r²SCAN+rVV10 with HSE06 band edges predicts that antisite O on the Cl sublattice (O_Cl) in tetragonal bismuth(III) oxychloride has a (3+/2+) defect level above the top of the valence band of 0.21 eV, a (3+/2+) defect level below the bottom of the conduction band of 3.37 eV, a (2+/1+) defect level above the top of the valence band of 0.66 eV, a (2+/1+) defect level below the bottom of the conduction band of 2.92 eV, a (1+/0) defect level above the top of the valence band of 0.79 eV and a (1+/0) defect level below the bottom of the conduction band of 2.79 eV.
hybrid DFT (HSE06) predicts that the In self-interstitial (Inᵢ) in strontium thioindate (Fddd) (remark: further charges may be stable) has a (3+/1+) defect level above the top of the valence band of 0.88 eV, a (3+/1+) defect level below the bottom of the conduction band of 2.34 eV, a (1+/0) defect level above the top of the valence band of 3.17 eV and a (1+/0) defect level below the bottom of the conduction band of 0.04 eV.
r²SCAN with HSE06 band edges gives Mo vacancy in Sr5Mo2N7 (P-1) (site 2i at 0.38 0.79 0.41) a (0/1-) defect level above the top of the valence band of 1.41 eV and a (0/1-) defect level below the bottom of the conduction band of 0.68 eV.
PBE0 predicts that a complex of a substitutional Al impurity at the Si site and a substitutional Mg impurity at the Si site (Al_Si–Mg_Si) in beta-trisilicon tetranitride has a (0/1-) defect level above the top of the valence band of 0.90 eV, a (1-/2-) defect level above the top of the valence band of 1.75 eV and a (2-/3-) defect level above the top of the valence band of 2.94 eV.